Compound  Space group  System  Method  Result
Tl2BiAsCl8  Immm  -  PBEsol  volume 31.7 Å³ per atom
aluminium hydride (AlH3)  Pnnm  (001) surface plane, 8.6 Å slab  HSE06@PBE  electron affinity 3.13 eV